Calculated properties

LaPt$_{3}$ in R$\bar{3}$m, no. 166 was studied in r2SCAN, where its plasma energy equals 2.72 eV, its root mean square (RMS) electron velocity on the Fermi surface equals 2.57 ×10⁵ m/s, its resistivity–mean free path product (ρλ) equals 19.0 ×10⁻¹⁶ Ω m², its min. plasma freq. equals 2.17 eV, its max. plasma freq. equals 2.95 eV and its product of resistivity and electron mean free path along the most favourable axis equals 16.3 ×10⁻¹⁶ Ω m².
Within r2SCAN, Sc$_{3}$Ni$_{7}$Zn$_{2}$ in R$\bar{3}$m, no. 166 is found to have a plasma energy of 2.81 eV, a root mean square (RMS) electron velocity on the Fermi surface of 2.82 ×10⁵ m/s, a resistivity–mean free path product (ρλ) of 18.5 ×10⁻¹⁶ Ω m², a min. plasma freq. of 2.43 eV, a max. plasma freq. of 3.44 eV and a product of resistivity and electron mean free path along the most favourable axis of 13.2 ×10⁻¹⁶ Ω m².
Within r2SCAN, FePd8Au3 in P-1 is found to have a plasma energy of 5.04 eV, a root mean square (RMS) electron velocity on the Fermi surface of 5.26 ×10⁵ m/s, a resistivity–mean free path product (ρλ) of 12.7 ×10⁻¹⁶ Ω m², a min. plasma freq. of 4.88 eV, a max. plasma freq. of 5.24 eV and a product of resistivity and electron mean free path along the most favourable axis of 12.2 ×10⁻¹⁶ Ω m².
CaAg$_{10}$Zn$_{2}$ in Fmmm, no. 69 was studied in r2SCAN, where its plasma energy equals 6.04 eV, its root mean square (RMS) electron velocity on the Fermi surface equals 9.24 ×10⁵ m/s, its resistivity–mean free path product (ρλ) equals 13.0 ×10⁻¹⁶ Ω m², its min. plasma freq. equals 5.78 eV, its max. plasma freq. equals 6.48 eV and its product of resistivity and electron mean free path along the most favourable axis equals 11.5 ×10⁻¹⁶ Ω m².
Within r2SCAN, CrFeCoAl in F$\bar{4}$3m, no. 216 is found to have a plasma energy of 0.55 eV, a root mean square (RMS) electron velocity on the Fermi surface of 1.13 ×10⁵ m/s, a resistivity–mean free path product (ρλ) of 201 ×10⁻¹⁶ Ω m² and a spin polarization of the current of 60 %.
La$_{3}$Co$_{4}$Ga$_{2}$ in C2/m, no. 12 was studied in r2SCAN, where its plasma energy equals 1.70 eV, its root mean square (RMS) electron velocity on the Fermi surface equals 1.93 ×10⁵ m/s, its resistivity–mean free path product (ρλ) equals 36.3 ×10⁻¹⁶ Ω m², its min. plasma freq. equals 1.11 eV, its max. plasma freq. equals 2.06 eV and its product of resistivity and electron mean free path along the most favourable axis equals 28.3 ×10⁻¹⁶ Ω m².
SrAu2Al4 in Pnma was studied in r2SCAN, where its plasma energy equals 3.62 eV, its root mean square (RMS) electron velocity on the Fermi surface equals 5.83 ×10⁵ m/s, its resistivity–mean free path product (ρλ) equals 24.1 ×10⁻¹⁶ Ω m², its min. plasma freq. equals 1.95 eV, its max. plasma freq. equals 5.38 eV and its product of resistivity and electron mean free path along the most favourable axis equals 11.5 ×10⁻¹⁶ Ω m².
Within r²SCAN+rVV10, Ag3SnTe4 in Pmn21 is found to have a plasma energy of 2.06 eV, a root mean square (RMS) electron velocity on the Fermi surface of 3.35 ×10⁵ m/s, a resistivity–mean free path product (ρλ) of 40.9 ×10⁻¹⁶ Ω m², a min. plasma freq. of 1.86 eV, a max. plasma freq. of 2.15 eV and a product of resistivity and electron mean free path along the most favourable axis of 37.6 ×10⁻¹⁶ Ω m².
RuCuZn in P4/nmm, no. 129 was studied in r2SCAN, where its plasma energy equals 5.18 eV, its root mean square (RMS) electron velocity on the Fermi surface equals 5.12 ×10⁵ m/s, its resistivity–mean free path product (ρλ) equals 10.3 ×10⁻¹⁶ Ω m², its min. plasma freq. equals 3.48 eV, its max. plasma freq. equals 5.85 eV and its product of resistivity and electron mean free path along the most favourable axis equals 8.27 ×10⁻¹⁶ Ω m².
Fr$_{2}$PuO$_{5}$ in P4/mmm, no. 123 was studied in r²SCAN+U, where its plasma energy equals 0.85 eV, its root mean square (RMS) electron velocity on the Fermi surface equals 1.20 ×10⁵ m/s, its resistivity–mean free path product (ρλ) equals 86.5 ×10⁻¹⁶ Ω m², its min. plasma freq. equals 0.23 eV, its max. plasma freq. equals 1.43 eV and its product of resistivity and electron mean free path along the most favourable axis equals 31.2 ×10⁻¹⁶ Ω m².
Within r2SCAN, Eu3Pd2 in R-3 is found to have a plasma energy of 1.88 eV, a root mean square (RMS) electron velocity on the Fermi surface of 2.19 ×10⁵ m/s, a resistivity–mean free path product (ρλ) of 35.0 ×10⁻¹⁶ Ω m², a min. plasma freq. of 1.75 eV, a max. plasma freq. of 2.10 eV and a product of resistivity and electron mean free path along the most favourable axis of 29.7 ×10⁻¹⁶ Ω m².
Pt3GaB in R32 was studied in r2SCAN, where its plasma energy equals 3.22 eV, its root mean square (RMS) electron velocity on the Fermi surface equals 5.19 ×10⁵ m/s, its resistivity–mean free path product (ρλ) equals 26.0 ×10⁻¹⁶ Ω m², its min. plasma freq. equals 2.79 eV, its max. plasma freq. equals 3.96 eV and its product of resistivity and electron mean free path along the most favourable axis equals 19.3 ×10⁻¹⁶ Ω m².
Within r2SCAN, Hf$_{5}$Sb in C2/m, no. 12 is found to have a plasma energy of 2.78 eV, a root mean square (RMS) electron velocity on the Fermi surface of 3.03 ×10⁵ m/s, a resistivity–mean free path product (ρλ) of 20.6 ×10⁻¹⁶ Ω m², a min. plasma freq. of 2.50 eV, a max. plasma freq. of 3.15 eV and a product of resistivity and electron mean free path along the most favourable axis of 15.5 ×10⁻¹⁶ Ω m².
Within r2SCAN, ordered Hf$_{0.5}$Zr$_{4.5}$Sn in P4/mmm, no. 123 is found to have a plasma energy of 2.66 eV, a root mean square (RMS) electron velocity on the Fermi surface of 2.39 ×10⁵ m/s, a resistivity–mean free path product (ρλ) of 18.7 ×10⁻¹⁶ Ω m², a min. plasma freq. of 2.56 eV, a max. plasma freq. of 2.84 eV and a product of resistivity and electron mean free path along the most favourable axis of 18.6 ×10⁻¹⁶ Ω m².
SrCaAgSi$_{3}$ in Fmmm, no. 69 was studied in r2SCAN, where its plasma energy equals 1.81 eV, its root mean square (RMS) electron velocity on the Fermi surface equals 5.04 ×10⁵ m/s, its resistivity–mean free path product (ρλ) equals 76.9 ×10⁻¹⁶ Ω m², its min. plasma freq. equals 1.42 eV, its max. plasma freq. equals 2.10 eV and its product of resistivity and electron mean free path along the most favourable axis equals 59.0 ×10⁻¹⁶ Ω m².
Within r2SCAN, LaY$_{2}$Zn$_{4}$Si$_{4}$ in Immm, no. 71 is found to have a plasma energy of 3.49 eV, a root mean square (RMS) electron velocity on the Fermi surface of 5.68 ×10⁵ m/s, a resistivity–mean free path product (ρλ) of 24.3 ×10⁻¹⁶ Ω m², a min. plasma freq. of 3.15 eV, a max. plasma freq. of 3.68 eV and a product of resistivity and electron mean free path along the most favourable axis of 22.2 ×10⁻¹⁶ Ω m².
Hf4InC2Bi in P-6m2 was studied in r2SCAN, where its plasma energy equals 4.40 eV, its root mean square (RMS) electron velocity on the Fermi surface equals 7.27 ×10⁵ m/s, its resistivity–mean free path product (ρλ) equals 18.8 ×10⁻¹⁶ Ω m², its min. plasma freq. equals 1.82 eV, its max. plasma freq. equals 5.23 eV and its product of resistivity and electron mean free path along the most favourable axis equals 13.5 ×10⁻¹⁶ Ω m².
Zr$_{2}$Cu$_{5}$Al in Pbam, no. 55 was studied in r2SCAN, where its plasma energy equals 3.50 eV, its root mean square (RMS) electron velocity on the Fermi surface equals 3.61 ×10⁵ m/s, its resistivity–mean free path product (ρλ) equals 16.2 ×10⁻¹⁶ Ω m², its min. plasma freq. equals 2.77 eV, its max. plasma freq. equals 4.17 eV and its product of resistivity and electron mean free path along the most favourable axis equals 12.5 ×10⁻¹⁶ Ω m².
V$_{3}$RhN in Pm$\bar{3}$m, no. 221 was studied in r2SCAN, where its plasma energy equals 3.83 eV, its root mean square (RMS) electron velocity on the Fermi surface equals 3.16 ×10⁵ m/s and its resistivity–mean free path product (ρλ) equals 11.3 ×10⁻¹⁶ Ω m².
BiSn$_{4}$Te$_{5}$ in I4/m, no. 87 was studied in r²SCAN+rVV10, where its plasma energy equals 3.92 eV, its root mean square (RMS) electron velocity on the Fermi surface equals 6.25 ×10⁵ m/s, its resistivity–mean free path product (ρλ) equals 22.2 ×10⁻¹⁶ Ω m², its min. plasma freq. equals 3.84 eV, its max. plasma freq. equals 3.97 eV and its product of resistivity and electron mean free path along the most favourable axis equals 20.5 ×10⁻¹⁶ Ω m².
Hf$_{3}$MnRu$_{2}$ in P4/mmm, no. 123 was studied in r2SCAN, where its plasma energy equals 3.21 eV, its root mean square (RMS) electron velocity on the Fermi surface equals 4.37 ×10⁵ m/s, its resistivity–mean free path product (ρλ) equals 22.2 ×10⁻¹⁶ Ω m², its min. plasma freq. equals 1.82 eV, its max. plasma freq. equals 3.72 eV and its product of resistivity and electron mean free path along the most favourable axis equals 16.4 ×10⁻¹⁶ Ω m².
Within r2SCAN, LaPtAu in Imm2, no. 44 is found to have a plasma energy of 3.66 eV, a root mean square (RMS) electron velocity on the Fermi surface of 4.74 ×10⁵ m/s, a resistivity–mean free path product (ρλ) of 19.0 ×10⁻¹⁶ Ω m², a min. plasma freq. of 3.36 eV, a max. plasma freq. of 3.95 eV and a product of resistivity and electron mean free path along the most favourable axis of 15.9 ×10⁻¹⁶ Ω m².
Ba$_{2}$Ni$_{2}$Zn$_{7}$ in P$\bar{1}$, no. 2 was studied in r2SCAN, where its plasma energy equals 3.00 eV, its root mean square (RMS) electron velocity on the Fermi surface equals 4.03 ×10⁵ m/s, its resistivity–mean free path product (ρλ) equals 23.8 ×10⁻¹⁶ Ω m², its min. plasma freq. equals 2.05 eV, its max. plasma freq. equals 3.47 eV and its product of resistivity and electron mean free path along the most favourable axis equals 18.1 ×10⁻¹⁶ Ω m².
ScTi2NiCu2Al3 in Amm2 was studied in r2SCAN, where its plasma energy equals 2.90 eV, its root mean square (RMS) electron velocity on the Fermi surface equals 2.89 ×10⁵ m/s, its resistivity–mean free path product (ρλ) equals 18.0 ×10⁻¹⁶ Ω m², its min. plasma freq. equals 2.29 eV, its max. plasma freq. equals 3.60 eV and its product of resistivity and electron mean free path along the most favourable axis equals 11.9 ×10⁻¹⁶ Ω m².
Co$_{3}$TeO$_{8}$ in R$\bar{3}$m, no. 166 was studied in r²SCAN+U+rVV10, where its plasma energy equals 0.41 eV, its root mean square (RMS) electron velocity on the Fermi surface equals 1.69 ×10⁵ m/s, its resistivity–mean free path product (ρλ) equals 517 ×10⁻¹⁶ Ω m², its min. plasma freq. equals 0.03 eV, its max. plasma freq. equals 0.50 eV and its product of resistivity and electron mean free path along the most favourable axis equals 346 ×10⁻¹⁶ Ω m².
Within r2SCAN, SrCa$_{4}$Pd$_{2}$ in P2$_{1}$/m, no. 11 is found to have a plasma energy of 2.41 eV, a root mean square (RMS) electron velocity on the Fermi surface of 3.69 ×10⁵ m/s, a resistivity–mean free path product (ρλ) of 33.7 ×10⁻¹⁶ Ω m², a min. plasma freq. of 2.34 eV, a max. plasma freq. of 2.54 eV and a product of resistivity and electron mean free path along the most favourable axis of 31.3 ×10⁻¹⁶ Ω m².
Within r2SCAN, TiAgAuZn in F$\bar{4}$3m, no. 216 is found to have a plasma energy of 3.77 eV, a root mean square (RMS) electron velocity on the Fermi surface of 4.38 ×10⁵ m/s and a resistivity–mean free path product (ρλ) of 15.6 ×10⁻¹⁶ Ω m².
Within r2SCAN, Ba2ZnGe2 in C2/m is found to have a plasma energy of 1.50 eV, a root mean square (RMS) electron velocity on the Fermi surface of 2.42 ×10⁵ m/s, a resistivity–mean free path product (ρλ) of 60.8 ×10⁻¹⁶ Ω m², a min. plasma freq. of 1.05 eV, a max. plasma freq. of 1.85 eV and a product of resistivity and electron mean free path along the most favourable axis of 44.7 ×10⁻¹⁶ Ω m².
Within r²SCAN+rVV10, Ba$_{2}$PdPtBi$_{4}$ in Amm2, no. 38 is found to have a plasma energy of 3.45 eV, a root mean square (RMS) electron velocity on the Fermi surface of 6.47 ×10⁵ m/s, a resistivity–mean free path product (ρλ) of 28.6 ×10⁻¹⁶ Ω m², a min. plasma freq. of 2.17 eV, a max. plasma freq. of 4.20 eV and a product of resistivity and electron mean free path along the most favourable axis of 19.6 ×10⁻¹⁶ Ω m².
ordered ScPtIn$_{0.5}$Al$_{1.5}$ in Cm, no. 8 was studied in r2SCAN, where its plasma energy equals 3.88 eV, its root mean square (RMS) electron velocity on the Fermi surface equals 5.34 ×10⁵ m/s, its resistivity–mean free path product (ρλ) equals 19.0 ×10⁻¹⁶ Ω m², its min. plasma freq. equals 2.84 eV, its max. plasma freq. equals 4.86 eV and its product of resistivity and electron mean free path along the most favourable axis equals 12.5 ×10⁻¹⁶ Ω m².
Within r2SCAN, BaCaCu2P2 in P-3m1 is found to have a plasma energy of 1.45 eV, a root mean square (RMS) electron velocity on the Fermi surface of 3.11 ×10⁵ m/s, a resistivity–mean free path product (ρλ) of 84.6 ×10⁻¹⁶ Ω m², a min. plasma freq. of 0.65 eV, a max. plasma freq. of 1.71 eV and a product of resistivity and electron mean free path along the most favourable axis of 62.3 ×10⁻¹⁶ Ω m².
Within r2SCAN, LaFe$_{2}$SiB in I4mm, no. 107 is found to have a plasma energy of 2.02 eV, a root mean square (RMS) electron velocity on the Fermi surface of 2.14 ×10⁵ m/s, a resistivity–mean free path product (ρλ) of 29.0 ×10⁻¹⁶ Ω m², a min. plasma freq. of 1.68 eV, a max. plasma freq. of 2.18 eV and a product of resistivity and electron mean free path along the most favourable axis of 26.6 ×10⁻¹⁶ Ω m².